DFT results

1. Pu2Ni2Sn (space group P4/mbm): r2SCAN cell volume per atom 19.8 Å³ per atom
2. TiNbSnC (space group No. 186): r2SCAN cell volume per atom 15.3 Å³ per atom
3. CrSO4·5H2O (space group P-1): r²SCAN+U+rVV10 cell volume per atom 8.6 Å³ per atom
4. Rh5In6 (space group No. 71): r2SCAN cell volume per atom 17.6 Å³ per atom
5. Hf3TiV8 (space group Cm): r2SCAN cell volume per atom 16.3 Å³ per atom
6. Mg2CuGa (space group No. 11): r2SCAN cell volume per atom 17.2 Å³ per atom
7. Pd4AuSn (space group No. 12): r2SCAN cell volume per atom 16.1 Å³ per atom
8. MgNi3Si2 (space group No. 194): r2SCAN cell volume per atom 12.2 Å³ per atom